{"formula": "CsFe2O18P6", "sg": "C2/m, No. 12", "xc": "r2SCAN+U", "nearest neighbours (P–O) [Å]": 1.49, "nearest neighbours (Fe–O) [Å]": 2.02, "nearest neighbours (Cs–O) [Å]": 3.29}
{"formula": "CeCuEuSe2Te", "sg": "Cmcm, No. 63", "xc": "r2SCAN+rVV10", "theoretical least direct gap [eV]": 0.16}
{"formula": "Ga2LaY", "sg": "Amm2, No. 38", "xc": "r2SCAN", "field gradient Vzz (La) [×10²¹ V/m²]": -2.80, "field gradient's asymmetry (La)": 0.76, "quadrupole coupling size (La) [MHz]": 13.9, "highest NQR line (La) [MHz]": 2.80, "field gradient Vzz (Y) [×10²¹ V/m²]": -2.10, "field gradient's asymmetry (Y)": 0.40}
{"formula": "La4PtSTe2", "sg": "P2/m, No. 10", "xc": "r2SCAN+rVV10", "absorption of a small sphere in water (400 to 700 nm) [μm²/μm³]": 11, "absorption of a small sphere in water (700 to 1350 nm) [μm²/μm³]": 14}
{"formula": "GaLaNi2P", "sg": "P4/nmm, No. 129", "xc": "r2SCAN", "energy of formation [eV per atom]": -0.89}
{"formula": "CoLa6PdRh2", "sg": "R3, No. 146", "xc": "r2SCAN", "mean Bader charge (La) [e]": 1.07, "mean Bader charge (Co) [e]": -1.50, "mean Bader charge (Rh) [e]": -1.72, "mean Bader charge (Pd) [e]": -1.49}
{"formula": "CaP2Rh5", "sg": "Immm, No. 71", "xc": "r2SCAN", "states at the Fermi level per eV per atom of its element (Ca 3d)": 0.13, "states at the Fermi level per eV per atom of its element (Rh 4d)": 0.55, "states at the Fermi level per eV per atom of its element (P 3p)": 0.19}
{"formula": "Ca12Al14O33", "sg": "I-4", "xc": "r2SCAN", "energy above hull [meV/atom]": 17, "cohesive energy [eV/atom]": 6.16, "density [g/cm³]": 2.69, "experiment": "Ca12Al14O33 (mayenite, I-43d): density 2.68 g/cm³ (calculated from X-ray cell)"}
{"formula": "Ge3NZr5", "sg": "P63/mcm, No. 193", "xc": "r2SCAN", "field gradient Vzz (Ge) [×10²¹ V/m²]": 9.57, "field gradient's asymmetry (Ge)": 0.86, "quadrupole coupling size (Ge) [MHz]": 45.4, "highest NQR line (Ge) [MHz]": 7.09, "field gradient Vzz (N) [×10²¹ V/m²]": -1.17, "field gradient's asymmetry (N)": 0.00}
{"formula": "Hf5NiRu4", "sg": "P4/mmm", "xc": "r2SCAN", "plasma frequency [eV]": 3.07, "rms Fermi velocity [×10⁵ m/s]": 4.40, "resistivity times mean free path [×10⁻¹⁶ Ω m²]": 26.0, "lowest plasma frequency [eV]": 2.75, "highest plasma frequency [eV]": 3.21, "resistivity times mean free path along best axis [×10⁻¹⁶ Ω m²]": 24.1}
{"formula": "C2GaKO6", "sg": "R-3, No. 148", "xc": "r2SCAN", "hole mass (in the ab plane) [m_e]": 5.0}
{"formula": "IrPt2Sn4", "sg": "R-3m, No. 166", "xc": "r2SCAN", "energy of formation [eV per atom]": -0.42}
{"formula": "Co2O24P6Ti3W", "sg": "R3, No. 146", "xc": "HSE06", "theoretical least direct gap [eV]": 1.19}
{"formula": "VMo8", "sg": "I4/mmm", "xc": "r2SCAN", "permittivity at 633 nm (ε1)": -0.94, "permittivity at 633 nm (ε2)": 29}
{"formula": "CoH6NaRb2", "sg": "Fm-3m, No. 225", "xc": "r2SCAN", "energy of formation [eV per atom]": -0.26}
{"formula": "La3Ti2O4N3", "sg": "Immm", "xc": "r2SCAN", "electrons per atom (filled shells, O 2p)": 4.8, "band centre from the valence band top (filled shells, O 2p) [eV]": -3.39, "electrons per atom (filled shells, N 2p)": 4.1, "band centre from the valence band top (filled shells, N 2p) [eV]": -2.02}
{"formula": "CCo2Ge2LaY", "sg": "Cm, No. 8", "xc": "HSE06", "sizes of the largest moments within atomic spheres (Co) [μB]": 1.56}
{"formula": "Mn2O8Sr3", "sg": "R-3m, No. 166", "xc": "r2SCAN+U", "theoretical least direct gap [eV]": 2.23}
{"formula": "C9H20Cl4N4O2Si", "sg": "P21", "xc": "r2SCAN+rVV10 shifted to the HSE06 gap", "refractive index at 589 nm (at 27° from a)": 1.62, "refractive index at 589 nm (along b)": 1.65, "refractive index at 589 nm (at 17° from c)": 1.69}
{"formula": "Rb3InSb2", "sg": "Ibam", "xc": "r2SCAN+rVV10", "volume [Å³ per atom]": 42.5}
{"formula": "Zr5Fe4Ag", "sg": "P4/mmm", "xc": "r2SCAN", "states at the Fermi level [per eV per atom]": 0.54}
{"formula": "Cl8Na2PuTl", "sg": "P2/m, No. 10", "xc": "r2SCAN+U", "electrons per atom (filled shells, Tl 6s)": 1.0, "band centre from the valence band top (filled shells, Tl 6s) [eV]": -6.90, "electrons per atom (filled shells, Tl 6p)": 1.2, "electrons per atom (filled shells, Pu 6d)": 1.7, "electrons per atom (filled shells, Pu 5f)": 5.2, "band centre from the valence band top (filled shells, Pu 5f) [eV]": -0.50}
{"formula": "CsO8Se3Y", "sg": "P-1, No. 2", "xc": "r2SCAN + spin-orbit coupling", "valence spin splitting [meV]": 0.00, "valence spin splitting coefficient α [eV Å]": 0.00, "conduction spin splitting [meV]": 0.00, "conduction spin splitting coefficient α [eV Å]": 0.00}
{"formula": "C12H7Cl4NO2S", "sg": "P-1, No. 2", "xc": "r2SCAN+rVV10", "energy of formation [eV per atom]": -0.17}